formula, space group, theory, remark, net spin moment [μB per atom]
calcium magnesium dioxide, "R-3m, no. 166", DFT (r2SCAN), -, 0.00
K2TlSb, "Fm-3m, no. 225", r2SCAN+rVV10, -, 0.00
CdAu2SnS4, "P2/c, no. 13", DFT (r2SCAN), -, 0.00
Ca2Ge3O8, "R-3m, no. 166", DFT (r2SCAN), -, 0.00
HfSe4, "P2_1/m, no. 11", rev-vdW-DF2, -, 0.00
lithium gallium disulfide, "I-42d, no. 122", r2SCAN+rVV10, -, 0.00
Cs8Ga27Sb19, "R3, no. 146", r2SCAN+rVV10, -, 0.00
Co5Pt4, "Fm-3m, no. 225", DFT (r2SCAN), -, 1.21
La2MgSiO6, "R-3, no. 148", hybrid DFT (HSE06), -, 0.00
TlAlGeSiO6, I41/a, DFT (r2SCAN), -, 0.00
(NO2)(SO3F), "R3m, no. 160", rev-vdW-DF2, -, 0.00
digallium pentatelluride, "P2_1/c, no. 14", r2SCAN+rVV10, -, 0.00
Ba2Hf7O16, "R-3, no. 148", DFT (r2SCAN), -, 0.00
In2SbTe, "R-3m, no. 166", DFT (r2SCAN), -, 0.00
Nd3Ni2TaO9, "P2_1/c, no. 14", r2SCAN+U, 4f moments left out, 0.00
zinc carbodiimide, "R-3m, no. 166", r2SCAN+rVV10, -, 0.00
Ba3HfNb4O15, "P4bm, no. 100", DFT (r2SCAN), -, 0.00
melanotekite (Pb2Fe2Si2O9), -, r2SCAN+U, -, 0.00
CdSn3GeTe2Se3, "P3m1, no. 156", r2SCANh, -, 0.00
CuIn5Te8, "I-4m2, no. 119", r2SCAN+rVV10, -, 0.00
LiMnFeSiN4, "I-4, no. 82", DFT (r2SCAN), the magnetic order is undecided, 0.25
Ba2Re2O9, "P4/nmm, no. 129", DFT (PBEsol), -, 0.00
Hf4N5, "I4/m, no. 87", DFT (r2SCAN), -, 0.00
MgAlZr6N8, "P3m1, no. 156", DFT (PBEsol), -, 0.00